Computed values

| formula | symmetry | functional | result |
|---|---|---|---|
| Ca1 Sb1 Sr1 | No. 129 | r²SCAN+rVV10 | density 4.09 g/cm³; energy above competing phases 69 meV/atom; cohesive energy 3.37 eV/atom; states at Fermi level 0.14 per eV per atom |
| AgInS2 | I-4m2 | PBE | formation energy -0.19 eV per atom |
| URh3B2 | P6/mmm | PBE | largest atomic moment 2.10 μB; magnetisation 0.33 T; size of the spin polarisation at Fermi level 74 %; lead of parallel spins over the best other order 18 meV per magnetic atom |
| Cr8 O25 Tl4 | No. 8 | a learned potential, harmonic, on a structure that the potential relaxed and DFT didn't | lowest optical phonon at Γ (negative if imaginary) by a learned potential -59 cm⁻¹; highest phonon at Γ without the LO shift by a learned potential 1001 cm⁻¹; lowest phonon among the waves that double the cell (negative if imaginary) by a learned potential -63 cm⁻¹; most imaginary phonon (negative, or 0 if there is none) by a learned potential -63 cm⁻¹; top of the phonon spectrum by a learned potential 1003 cm⁻¹ |
| Ge1 Mn2 Ru1 | No. 123 | r2SCAN | magnetic moment 0.00 μB per atom |
| TcMnAl2 | Fm-3m | PBE | volume 13.9 Å³ per atom |
| Cl1 N3 S4 | No. 11 | r²SCAN+D4 | theoretical band gap 1.92 eV |
| Cr1 Mn1 Mo1 O6 | No. 12 | r2SCAN | magnetic moment 0.00 μB per atom |